Calculated properties

With HSE06, we obtain for the potassium iron uranium selenide KFeUSe₃ [Cmcm, orthorhombic] a calculated E_g (one spin channel) of 3.28 eV. With r2SCAN, we obtain for YV2Ir2 [I4/mmm] an atomic volume of 18.0 Å3/atom. With r2SCAN, we obtain for the yttrium niobium indium carbide Y₄Nb₂In₃C₃ [C2/c, monoclinic] a Nb-site V_zz of 7.10 ×10²¹ V/m², an asymmetry parameter η of the Nb EFG tensor of 0.38, a Nb quadrupolar coupling magnitude of 54.9 MHz and a highest Nb NQR frequency of 9.05 MHz. With r2SCAN, we obtain for intermetallic Zr₂CuZn₆ [P3̄m1, trigonal] (remark: metallic, and in good metals electrons carry most of the heat) a K/μ of 3.69, a longitudinal speed of sound of 4.51 km/s, a v_t of 2.01 km/s, an average acoustic velocity of 2.27 km/s, a Debye temperature (Θ_D) of 270 K and a glass limit of κ_lat of 0.76 W/(m·K).